First-principles data

Q: What does transition-state theory on HSE06-D3(BJ)//r²SCAN+rVV10 with a ωB97M-V cluster correction give for the etch step (*Ge)(*GeH)(*Si)Si(OH) + H2O(g) → (*GeH)(*Si)Si(OH)2 + *GeH (H2O breaking the Si-Ge back bond) on OH/H-terminated Si0.5Ge0.5(100) (OH on Si and H on Ge in each dimer, alternating sides of the row) (at the Si that starts bonded to O at 1.66, Si at 2.36, Ge at 2.39 and Ge at 2.47 Å, whose 2.39 Å bond breaks, 1.22 nm² cell) (remark: r2SCAN+rVV10 missed its lab check on barriers; one random arrangement of the alloy)?
A: The log10 of the forward rate per vacant site (s⁻¹) from the gas at a reactant partial pressure of 1 Torr and 25 °C is -15.6, the log10 of the forward rate per vacant site (s⁻¹) from the gas at a reactant partial pressure of 1 Torr and 250 °C is -8.4, the log10 of the forward rate per vacant site (s⁻¹) from the gas at a reactant partial pressure of 1 Torr and 600 °C is -4.5, the log₁₀ of the surface reaction rate constant k (s⁻¹) from the adsorbed state at 25 °C is -14.3, the log₁₀ of the surface reaction rate constant k (s⁻¹) from the adsorbed state at 250 °C is -3.1 and the log₁₀ of the surface reaction rate constant k (s⁻¹) from the adsorbed state at 600 °C is 2.9.

Q: What does transition-state theory on rev-vdW-DF2//r²SCAN+rVV10 give for the reaction PH3(g) → PH2* + H* (dissociative adsorption) at two bonded surface atoms (bare Ge and bare Ge) on otherwise H-covered Ge(110) (1.36 nm² cell) (remark: r2SCAN+rVV10 missed its lab check on barriers)?
A: The log10 of the rate in s⁻¹ per unoccupied site for gas-phase reactant at 1 Torr crossing the barrier at 300 °C is 0.2, the log10 of the rate in s⁻¹ per unoccupied site for gas-phase reactant at 1 Torr crossing the barrier at 400 °C is 0.5, the log10 of the rate in s⁻¹ per unoccupied site for gas-phase reactant at 1 Torr crossing the barrier at 500 °C is 0.7, the log10 k (s⁻¹) for barrier crossing from the adsorbed state, 300 °C is 5.2, the log10 k (s⁻¹) for barrier crossing from the adsorbed state, 400 °C is 6.3 and the log10 k (s⁻¹) for barrier crossing from the adsorbed state, 500 °C is 7.0.

Task: estimate the transition-state theory on ωB97M-V//r²SCAN+rVV10 result for the reaction O-AlMe(OiPr)* + H → O-Al(OiPr)(CH2)* + H2 (hydrogen abstraction by a radical; following O-H* + AlMe2(OiPr) → O-AlMe(OiPr)* + CH4; the grafted Al is bonded to one O and one OH of the surface) on α-cristobalite SiO2(101) with 4.9 Q3 silanols (single Si-OH) per nm² (1.63 nm² cell) (remark: not checked against measurements).
Answer: log10 of the rate in s⁻¹ per unoccupied site for gas-phase reactant at 1 Torr crossing the barrier at 100 °C 0.1, log10 of the rate in s⁻¹ per unoccupied site for gas-phase reactant at 1 Torr crossing the barrier at 200 °C 1.1, log10 of the rate in s⁻¹ per unoccupied site for gas-phase reactant at 1 Torr crossing the barrier at 300 °C 1.7 and log10 of the rate in s⁻¹ per unoccupied site for gas-phase reactant at 1 Torr crossing the barrier at 400 °C 2.1

Task: estimate the transition-state theory on HSE06-D3(BJ)//r²SCAN+rVV10 with a CCSD(T) cluster correction result for the reaction C2H2(g) → C2H2* (addition to dangling bonds; one C atom bonds to the bare site) at a bare C atom on 4H-polytype SiC(000-1) otherwise covered by H (a neighbouring C bears H, 0.98 nm² cell) (remark: r2SCAN+rVV10 missed its lab check on barriers).
Answer: log10 of the rate in s⁻¹ per unoccupied site for gas-phase reactant at 1 Torr crossing the barrier at 1100 °C 3.6, log10 of the rate in s⁻¹ per unoccupied site for gas-phase reactant at 1 Torr crossing the barrier at 1350 °C 3.7 and log10 of the rate in s⁻¹ per unoccupied site for gas-phase reactant at 1 Torr crossing the barrier at 1600 °C 3.8

Q: What does transition-state theory on HSE06-D3(BJ)//r²SCAN+rVV10 with a ωB97M-V cluster correction give for the etch step (*Si)2(*SiF)SiF + H2O(g) → (*Si)2(*SiF)Si(OH) + HF(g) (H2O replacing F) on dimerized Si(100)-(2×1) with one terminal Si-F bond per dimer atom (1.18 nm² cell) (remark: r2SCAN+rVV10 missed its lab check on barriers)?
A: The log10 of the forward rate per vacant site (s⁻¹) from the gas at a reactant partial pressure of 1 Torr and 25 °C is -8.7, the log10 of the forward rate per vacant site (s⁻¹) from the gas at a reactant partial pressure of 1 Torr and 250 °C is -4.0, the log10 of the forward rate per vacant site (s⁻¹) from the gas at a reactant partial pressure of 1 Torr and 600 °C is -1.4, the log₁₀ of the surface reaction rate constant k (s⁻¹) from the adsorbed state at 25 °C is -7.0, the log₁₀ of the surface reaction rate constant k (s⁻¹) from the adsorbed state at 250 °C is 1.2 and the log₁₀ of the surface reaction rate constant k (s⁻¹) from the adsorbed state at 600 °C is 5.5.

Task: estimate the transition-state theory on HSE06-D3(BJ)//r²SCAN+rVV10 result for the etch step (*N)3Si(NH2) + HF(g) → (*N)2SiF(NH2) + *NH (HF breaking the Si-N back bond, with a neighbouring group of the surface as the proton's relay) on β-Si3N4(10-10) with 4.5 NH2 and 4.5 NH per nm² (1.32 nm² cell) (remark: r2SCAN+rVV10 missed its lab check on barriers).
Answer: log10 of the forward rate per vacant site (s⁻¹) from the gas at a reactant partial pressure of 1 Torr and 250 °C -9.1, log10 of the forward rate per vacant site (s⁻¹) from the gas at a reactant partial pressure of 1 Torr and 600 °C -4.3, log₁₀ of the surface reaction rate constant k (s⁻¹) from the adsorbed state at 25 °C -22.2, log₁₀ of the surface reaction rate constant k (s⁻¹) from the adsorbed state at 250 °C -7.2 and log₁₀ of the surface reaction rate constant k (s⁻¹) from the adsorbed state at 600 °C 0.8